Q: What does Hartree-Fock give for Al4SiGe3P4 [Cm]?
A: The atomic volume is 21.9 Å3/atom.

Q: What does DFT-r2SCAN give for SnZn2GeAs4 [I-4]?
A: The atomic volume is 23.9 Å3/atom.

Q: What does DFT (LDA) give for PbNiIrCd [F-43m]?
A: The electronic DOS in a window of about ±0.2 eV centered on the Fermi energy is 0.727 states/eV per atom and the mean Fermi velocity ⟨v_F⟩ is 4.673 10⁵ m/s.

Task: estimate the DFT (LDA) result for TiTa5Pt2 [P-4m2].
Answer: electronic DOS in a window of about ±0.2 eV centered on the Fermi energy 0.765 states/eV per atom